First-principles data

At the DFT-r2SCAN level, RbNaHgF6 (P312) shows an average DOS within approximately ±0.2 eV of the Fermi level of 1.223 states/eV per atom.
According to DFT (LDA), BaCu2AsP (I4mm) has an average DOS within approximately ±0.2 eV of the Fermi level of 0.466 states/eV per atom.
At the r2SCAN+SOC level, MoNi5 (Cmmm) shows an average DOS within approximately ±0.2 eV of the Fermi level of 0.876 states/eV per atom.
At the PET-MAD-S 1.6 (machine-learned potential) level, Rb2Ra2S3 (C2/m) shows a compression modulus of 23 GPa.
At the DFT-HSE06 level, Mg2Zn2STe2Se (Pm) shows an average volume per atom of 27.0 Å³/atom.
According to DFT-PBEsol, Nb2TiC3 (Immm) has a frequency of the lowest Γ-point optical mode (negative values denote imaginary frequencies) of 192.4 cm^-1, a λ of 0.573 and a 300 K electron mean free path of 5.641 nm.
At the r2SCANh level, C6H4ClNO2 (P1) (at 1 gigapascals) shows a calculated smallest direct gap of 4.330 eV.
At the DFT-r2SCAN level, perovskite LaLuO3 (under biaxial strain of +1% in the (001) plane) shows a longest Lu–neighbour distance in the first coordination sphere of 2.246 Å and a lattice strain Δd/d_0 of the (001) planes of -0.854 %.